Calculations on trigonal Fe5 Mn1 (P-3m1) (+1.5% equibiaxial strain in (0001)) with MEAM (force field) yield an E_strain of 5.458 meV/atom and an average in-plane stress (σ_xx + σ_yy)/2 (tensile > 0) of 4.813 GPa. With MACE-MPA-0 (machine-learned potential), we obtain for Si2GeSn (P-4m2) (-3% uniaxial strain along [001], other dimensions held) an E_strain of 7.517 meV/atom and a uniaxial tensile stress (negative in compression) of -3.379 GPa.